Calculated properties

orthorhombic RbAlHf2S5O [No. 38]
functional: RPBE
computed E_g (direct): 1.461 eV